First-principles data

CsCl-type rubidium bromide (Pm-3m)
functional: r²SCAN and r²SCAN+rVV10
static k value: 6.3
expt.: RbBr (Fm-3m): static permittivity 4.88 (single crystal, 298 K)